Task: estimate the r2SCAN+rVV10 result for rhombohedral Sn4CdTe5 (space group R-3m, #166).
Answer: theoretical density 6.59 g/cm3, cohesive energy per atom 3.08 eV atom⁻¹ and DOS at E_F 0.012 per eV per atom

Q: What does HSE06, on the structure from r2SCAN, of the electrons alone, at long wavelengths give for K2NbO3(OH) (space group Cm)?
A: The refractive index n (HSE06) is 1.850 and the Δn (HSE06) is 0.183.

Q: What does r2SCAN meta-GGA give for vacancy-ordered double perovskite Cs2PtCl6 (space group Fm-3m)?
A: The E_f is -1.52 eV atom⁻¹.

Q: What does r2SCAN+rVV10 with independent particles and r2SCAN+rVV10's gap, at long wavelengths give for orthorhombic Li2SiTe3 (space group Cmc2_1, #36)?
A: The long-wavelength birefringence in the independent-particle approximation is 0.164 and the index of refraction n(λ → ∞) at the independent-particle level is 2.60.

Q: What does r2SCAN meta-GGA give for orthorhombic MgLiSb (space group Pnma, #62)?
A: The high-frequency dielectric constant ε_∞ (r2SCAN) is 9.39.

Q: What does r2SCAN+rVV10 give for rhombohedral CdCa3Br8 (space group R-3m, #166)?
A: The maximum zone-center phonon frequency without the nonanalytic correction is 264 1/cm, the dominant Raman peak position (120–400 cm⁻¹ window) is 138 1/cm, the Raman scattering efficiency of the strongest peak in the 120–400 cm⁻¹ range is 157.1 10⁻⁹ per cm and steradian, the total Raman scattering efficiency in the 120–400 cm⁻¹ range (excluding LO modes) is 225.1 10⁻⁹ per cm and steradian and the area fraction of the most intense Raman band in the 120–400 cm⁻¹ range among all bands above 50 cm⁻¹ (excluding longitudinal modes) is 57 %.

Task: estimate the r2SCAN meta-GGA result for LuRuB2 (space group Pnma).
Answer: transport spin polarization (negative if minority spins dominate) 0.0 %, smallest principal plasma frequency 1.98 eV, highest Drude plasma frequency along any direction 2.20 eV, electron mean free path–resistivity product λρ_0 22.4 10⁻¹⁶ Ω m², resistivity × electron MFP, best axis 20.5 10⁻¹⁶ Ω m² and resistivity–mean free path product along the least favorable axis 24.7 10⁻¹⁶ Ω m²

Q: What does r2SCAN+rVV10 give for monoclinic SnRb2Cl4 (space group C2/m, #12) (remark: without LO-TO splitting)?
A: The top zone-centre optical mode is 209 1/cm.

Task: estimate the r2SCAN+rVV10 result for orthorhombic TiK2O2F2 (space group Imm2, #44).
Answer: theoretical density 3.25 g/cm3 and cohesive energy per atom 5.17 eV atom⁻¹

Q: What does HSE06 hybrid DFT give for MgGe2As2Se2 (space group P-3m1)?
A: The calculated min. direct gap is 1.10 eV.

Task: estimate the DFT (PBEsol) result for trigonal PtPbSe (space group P3_121, #152).
Answer: lowest antisite pair formation energy 3.31 eV

Task: estimate the r2SCAN, for one domain at 0 K result for cubic Al3Li4Si3O12Cl (space group P-43n, #218).
Answer: magnitude of d_33 along [001] 0.0 pC/N

Q: What does r2SCAN meta-GGA give for LiPtSb (space group F-43m)?
A: The flat-surface solar absorptance is 23 %, the plasmonic FOM (−Re ε/Im ε) at 633 nm is 3.37, the R at 633 nm is 86 %, the visible light transmittance of a film 10 nm thick is 62 %, the ΔR between polarizations at 633 nm is 0 points and the E_p,mid/E_p,max of the three principal plasma energies is 1.

Task: estimate the G0W0 from r2SCAN (with r2SCAN's spin-orbit coupling added) result for tetragonal ordered Mg0.5Zn0.5Te (space group P-4m2, #115).
Answer: calculated G0W0+SOC direct band gap 2.82 eV and calculated direct QP gap minus fundamental QP gap (G_0W_0, SOC included) 0.00 eV

Q: What does r2SCAN+rVV10 give for triclinic Zn2Se4O9 (space group P-1, #2)?
A: The volume per atom is 13.9 Å^3/atom.

Q: What does PBEsol, at 300 K with vibrations give for triclinic PbSr2Na2O5 (space group P-1, #2)?
A: The V(300 K) from PBEsol including phonons is 14.94 Å^3/atom.

Task: estimate the r2SCAN+rVV10, for the best-conducting or the mean polarisation result for K3Pd2AuH7 (space group Pmmm) (wavelength: 633, thickness: 10).
Answer: E_pl of the lowest plasmon mode (best-conducting or average polarization) 3.69 eV

Task: estimate the r2SCAN meta-GGA result for orthorhombic AlMoB3 (space group Cmcm, #63).
Answer: E_f -0.19 eV atom⁻¹

Q: What does phonons alone in r2SCAN, at 300 K give for orthorhombic Sn2PdCa (space group Cmcm, #63)?
A: The electron MFP at 300 K from r²SCAN is 9.8 nm.

Task: estimate the r2SCAN+rVV10 result for LaRhSb (space group Pnma).
Answer: theoretical density 8.68 g/cm3, decomposition energy ΔE_d (compound minus competing phases) -21 meV/atom, cohesive energy per atom 5.39 eV atom⁻¹ and DOS at E_F 0.74 per eV per atom

Task: estimate the r2SCAN, for the best-conducting or the mean polarisation result for orthorhombic AlPtSc (space group Pnma, #62).
Answer: E_pl of the lowest plasmon mode (best-conducting or average polarization) 15.38 eV

Task: estimate the r2SCAN meta-GGA result for Tl4ZnCl6 (space group R-3c).
Answer: volume per atom 29.2 Å^3/atom

Q: What does HSE06 hybrid DFT give for CsCd4As3 (space group P-43m)?
A: The calculated band gap E_g is 0.00 eV.

Task: estimate the HSE06 hybrid DFT result for cubic cadmium selenide (CdSe) (space group Fm-3m, #225).
Answer: calculated band gap E_g 0.35 eV
In the lab, CdSe (hexagonal, P63mc) shows a band gap of 1.75 eV.